With r2SCAN+rVV10, we obtain for Cu as a dilute alloying solute in La3HfBi5 (P6_3/mcm) (remark: it replaces Hf; with a chemical potential of -0.98 eV for the replaced atom) a ΔH_sol (elemental solute reference) of 1.29 eV.
With r2SCAN, we obtain for the (010) surface of Zr3AlC (Cmcm) (ending in half a plane of Al over 2 Zr) a shift of the outer Al atoms toward the vacuum, relative to the slab midplane of -0.20 angstrom.
With r2SCAN, we obtain for Y10RhAl3(10-11) surface (P6_3/mmc) (Y-terminated, with Y and 2 Al beneath) a WF of 3.02 eV.
Calculations on the point defect Hf_{i} in Hf2TiS6 (C2/m) (under the most favorable growth conditions for the defect) with r2SCAN+rVV10 with HSE06 band edges (remark: further charges may be stable) yield a defect formation enthalpy with the Fermi energy at midgap of -2.36 eV.
With r2SCAN with HSE06 band edges, we obtain for Ge vacancy in stannite Cu2ZnGeS4 (I-42m) (in the growth that favours it most) a charge-state +2 formation energy (E_F at the VB maximum) of 3.30 eV, a charge-state +1 formation energy (E_F at the VB maximum) of 3.73 eV, a charge-state -2 formation energy (E_F at the VB maximum) of 5.24 eV, a charge-state -3 formation energy (E_F at the VB maximum) of 6.79 eV and a charge-state -4 formation energy (E_F at the VB maximum) of 8.88 eV.
With r2SCAN with HSE06 band edges, we obtain for the point defect Mg_{In} in ScInO3 (R-3) (remark: further charges may be stable) a zero-phonon line for electron capture in charge state 0 of 3.84 eV, a Franck-Condon shift d_FC for capture of an electron by a center of charge 0 of 1.13 eV, an average phonon energy ⟨ħω⟩ for electron trapping at a defect of charge 0 of 53 meV, a lower limit on the Huang–Rhys factor for electron capture by a center of charge 0 of 21.5, a classical nonradiative multiphonon (NMP) barrier for electron capture in charge state 0 of 1.62 eV and a peak emission energy E_em for electron capture at charge 0 (if radiative) of 2.71 eV.
Calculations on Sb on La's site in LaSbO4 (P21/c) (in the growth that favours it most) with r2SCAN with HSE06 band edges (remark: further charges may be stable) yield a defect formation enthalpy with the Fermi energy at midgap of 0.65 eV.
Calculations on Hf as a dilute alloying solute in Mn5Si3-type Ti5Si3 with r2SCAN (remark: it replaces Ti) yield an enthalpy of solution at saturation of 0.07 eV and a volume change of 4.1 Å³ per solute atom.
Calculations on a random solid solution of Cu3AsS3.583Se0.417 (I-42m) with r2SCAN yield a mean separation between nearest-neighbor copper and sulfur atoms of 2.28 angstrom, a mean separation between nearest-neighbor copper and selenium atoms of 2.40 angstrom, a mean separation between nearest-neighbor arsenic and sulfur atoms of 2.27 angstrom and a mean separation between nearest-neighbor arsenic and selenium atoms of 2.39 angstrom.
Calculations on NaAu2(1 0 0) surface (Fd-3m) (Na-terminated, with 2 Au beneath) with r2SCAN yield a WF of 3.04 eV.
Calculations on the point defect V_{O} in Ge3SiO8 (P3_221) (6c site at fractional coordinates (0.19, 0.55, 0.92), growth optimized for forming this defect) with r2SCAN with HSE06 band edges (remark: further charges may be stable) yield a defect formation enthalpy with the Fermi energy at midgap of 0.54 eV.
Calculations on Rb2CoF4(1 0 0) surface (I4/mmm) (Rb2CoF4-terminated, with Rb2CoF4 beneath, from the bulk band edges) with r2SCAN+U yield a conduction band minimum below the vacuum level of 1.01 eV.